EuCu (Pnma), (001) face, top layer Eu, then Cu by DFT (r2SCAN) => E$_{vac}$ − E$_F$ 2.71 eV
SrBr$_2$ (Pnma), (101) face, top layer half a layer of Br, then Sr, from the bulk band edges by hybrid DFT (HSE06) => conduction band minimum below the vacuum level 2.54 eV
Mg$_3$SeS$_2$ (Immm), (103) face, top layer Mg$_3$SeS$_2$, then Mg$_3$SeS$_2$, from the bulk band edges by DFT (r2SCAN) => ionisation energy 5.35 eV
double perovskite BaYCo$_2$O$_5$ (Pmma) by DFT (r2SCAN) => energy above the hull (EAH) 29 meV/atom, cohesive energy 5.67 eV atom⁻¹, ρ$_{calc}$ 6.25 g/cc
Sr3Ge2B6O16 (P-1), (010) surface, ending in Sr over O, from the bulk band edges by hybrid DFT (HSE06) => ionisation energy 6.79 eV
TiV2O7 (Pa-3), (100) surface, ending in O over V by DFT (r2SCAN) => calculated surface band gap 2.15 eV
beta-SnB$_4$O$_7$ by DFT (r2SCAN) => nearest-neighbour B–O distance 1.41 Å, nearest-neighbour Sn–O distance 2.29 Å
zinc-blende CdTe, diffusion of interstitial Cl, 1+ charge state by DFT (r2SCAN) (remark: this method missed its lab check) => migration energy for three-dimensional diffusion 0.56 eV
BaCaMgSbP (Cmc2$_1$), substitutional C impurity at the Sb site by r²SCAN+rVV10 with HSE06 band edges (remark: further charges may be stable) => emission bandwidth at 300 K for hole capture by a center of charge -1 0.32 eV
LiVO2(TeO3) (P212121), Co on Li's site, in the growth that favours it most by r²SCAN with HSE06 band edges (remark: further charges may be stable) => E$_{form}$ (E$_F$ at midgap) -0.19 eV
Zn3Al5 (P4/mmm), (001) surface, ending in Zn over Zn and Zn and, on the other side, ending in Al over Al, Al, Al and Al by DFT (r2SCAN) => surface energy averaged over both terminations 1.06 J m⁻², mean tensile surface stress averaged over in-plane directions 1.8 N/m
RbYS$_2$ (R$\bar{3}$m), Y-on-Rb antisite by r²SCAN+rVV10 with HSE06 band edges (remark: further charges may be stable) => emission bandwidth at 300 K for hole capture by a center of charge +1 0.38 eV